DFT results

## PbMn3(PO4)3 [Imma]
r2SCAN+U results
net magnetic moment μ: 0.00 μB per atom

## Zr4PtC3 [#194]
r2SCAN meta-GGA results
net magnetic moment μ: 0.00 μB per atom

## osmium trichloride [#193]
r2SCAN+D3 results
remark: the magnetic order is undecided
net magnetic moment μ: 0.05 μB per atom

## GdFeSc30Te16Se32 [#42]
r2SCAN+rVV10 results
remark: the magnetic order is undecided
net magnetic moment μ: 0.15 μB per atom

## Y4AuTa11O36 [#2]
r2SCANh results
net magnetic moment μ: 0.00 μB per atom

## ZnGa2Se2S2 [#111]
r2SCAN+rVV10 results
net magnetic moment μ: 0.00 μB per atom

## Cu3B7O12 [#219]
r2SCAN+U results
net magnetic moment μ: 0.00 μB per atom

## GeSi4H2 [P-3m1]
r2SCAN+D4 results
net magnetic moment μ: 0.00 μB per atom

## BiTa3Nb15Sb10Te31 [P3m1]
r2SCAN+rVV10 results
net magnetic moment μ: 0.00 μB per atom

## Y2Bi12PtRuO24 [#1]
r2SCAN meta-GGA results
remark: the magnetic order is undecided
net magnetic moment μ: 0.00 μB per atom

## Cu3Ga3Si5P8S4 [#82]
HSE06 hybrid DFT results
net magnetic moment μ: 0.00 μB per atom

## In(SeH)Se [#9]
r2SCAN meta-GGA results
net magnetic moment μ: 0.00 μB per atom